DFT results

With DFT-PBEsol, we obtain for Bi2 Li2 O2 S1 Se1 (space group P4mm, tetragonal) (remark: doubtful: it includes the strain energy of another functional's geometry) an E<sub>form</sub> of -1.12 eV atom⁻¹.
With hybrid DFT (HSE06), we obtain for Br1 I3 In2 K1 Na1 (space group Pm, monoclinic) an E<sub>form</sub> of -1.11 eV atom⁻¹.
Calculations on C4 Si1 Ta1 Ti6 (space group P-6m2, hexagonal) with r2SCAN+rVV10+SOC yield an E<sub>form</sub> of -0.85 eV atom⁻¹.
With DFT-PBEsol, we obtain for Y2TeSe3 (space group P-4m2) an E<sub>form</sub> of -1.52 eV atom⁻¹.
With DFT-PBEsol, we obtain for La6Al3Zn2Cd (space group Cmmm) an E<sub>form</sub> of -0.31 eV atom⁻¹.
Calculations on InGa3P2Sb2 (space group P-4m2) with DFT (LDA) yield an E<sub>form</sub> of -0.16 eV atom⁻¹.
Calculations on intermetallic Nb<sub>2</sub>Ni<sub>3</sub> (space group Immm, orthorhombic) with MACE-MPA-0 (machine-learned potential) yield an E<sub>form</sub> of -0.18 eV atom⁻¹.
Calculations on the niobium oxide NbO<sub>2</sub> (space group P6<sub>3</sub>/mmc, hexagonal) with rVV10 yield an E<sub>form</sub> of -2.39 eV atom⁻¹. As measured, Nb2O4 (I41/a) has a formation enthalpy of -387.8 kcal/mol (298 K).
With RPA@PBEsol, we obtain for VFeCoGe (space group F-43m) (remark: doubtful: it includes the strain energy of another functional's geometry) an E<sub>form</sub> of -0.23 eV atom⁻¹.
With DFT (LDA), we obtain for intermetallic SrLaIr (space group Cmcm, orthorhombic) an E<sub>form</sub> of -0.41 eV atom⁻¹.
Calculations on the strontium palladium silver nitride Sr<sub>2</sub>PdAgN (space group P4/mmm, tetragonal) with hybrid DFT (HSE06) yield an E<sub>form</sub> of -0.37 eV atom⁻¹.
Calculations on intermetallic LiZr<sub>3</sub> (space group P6<sub>3</sub>/mmc, hexagonal) with PET-OMAD-S (machine-learned potential) yield an E<sub>form</sub> of 0.18 eV atom⁻¹.